Calculated properties

| compound | space group | theory | remark | heat of formation [eV atom⁻¹] |
|---|---|---|---|---|
| CdHg2Zn2Te5 | R3m | r²SCAN+SOC | doubtful: it includes the strain energy of another functional's geometry | -0.40 |